DFT results

HISS predicts that the (1 1 0) surface plane of strontium carbonate (SrCO3) (Ama2, No. 40) (thickness t = 8.0 Å) has a theoretical Eg (direct) of 6.172 eV. r2SCAN meta-GGA predicts that a (0 1 0)-oriented CdPb3SeTe3 surface (Amm2, No. 38) (thickness t = 17.6 Å) has a theoretical Eg (direct) of 1.023 eV. HSE06 hybrid DFT gives a (001)-oriented film of BaCaSn (thickness ≈ 10 Å, Mg substituted for the outermost Ba) a theoretical Eg (direct) of 0.888 eV. r2SCAN meta-GGA predicts that a (1 1 0)-oriented B2CS surface (I-42d, No. 122) (thickness t = 5.8 Å) has a theoretical Eg (direct) of 1.665 eV. r2SCAN meta-GGA predicts that Cd2H2O3 (P-3m1, No. 164) has a theoretical Eg (direct) of 1.230 eV. r2SCAN meta-GGA gives a (1 0 0)-oriented CaCs2I4 surface (I4/mmm, No. 139) (thickness t = 6.0 Å) a theoretical Eg (direct) of 4.808 eV. r2SCAN+D3(BJ)-ATM predicts that GaInSe3 (Cc, No. 9) has a theoretical Eg (direct) of 1.316 eV. HSE06 hybrid DFT predicts that a (11-20)-oriented LiNaS4Ta2 surface (P-3m1, No. 164) (thickness t = 8.3 Å) has a theoretical Eg (direct) of 0.600 eV. HSEsol predicts that a (0 1 0)-oriented InLiMgO3 surface (Imm2, No. 44) (thickness t = 8.6 Å) has a theoretical Eg (direct) of 3.700 eV. HSE06 hybrid DFT predicts that a (0 1 0)-oriented Mg2S4SeZn3 surface (Cm, No. 8) (thickness t = 7.8 Å) has a theoretical Eg (direct) of 3.753 eV. HSEsol gives a (11-20)-oriented AlCOY surface (R-3m, No. 166) (thickness t = 8.6 Å) a theoretical Eg (direct) of 1.603 eV. HSE06 hybrid DFT gives a (0 1 0)-oriented Ag2CdS3SeSi surface (Cm, No. 8) (thickness t = 15.7 Å) a theoretical Eg (direct) of 2.247 eV.